Calculated properties

Cu3ZrSe4 (P-43m) | r2SCAN | formation energy: -0.63 eV/atom
ordered W0.5Mo0.5Al (No. 99) | r2SCAN | formation energy: -0.18 eV/atom
Ba2CaPt4Ga3 (No. 115) | r2SCAN | formation energy: -0.87 eV/atom
KHg3F7 (C2/m) | r2SCAN | formation energy: -1.84 eV/atom
VNiB (No. 63) | r2SCAN | formation energy: -0.58 eV/atom
Ti2Mn3Fe (No. 194) | r2SCAN | formation energy: -0.10 eV/atom
La2Ni3Ga (No. 194) | r2SCAN | formation energy: -0.39 eV/atom
SrPb2Sb2 (No. 166) | r²SCAN+rVV10 | formation energy: -0.55 eV/atom
FrSeH (No. 87) | r²SCAN+rVV10 | formation energy: -0.85 eV/atom
KAg4F7 (Cm) | r2SCAN | formation energy: -1.57 eV/atom
CaLa2Cu3 (No. 123) | r2SCAN | formation energy: -0.08 eV/atom
SnSb2Te3 (No. 164) | r²SCAN+rVV10 | formation energy: -0.15 eV/atom
Ba2AsS3Cl (No. 62) | r²SCAN+rVV10 | formation energy: -1.86 eV/atom
GdPtP (No. 187) | r2SCAN | formation energy: -1.48 eV/atom
LiBa5Nb4O15 (No. 166) | r2SCAN | formation energy: -3.14 eV/atom
Ag6CuF12 (P-1) | r²SCAN+U | formation energy: -1.38 eV/atom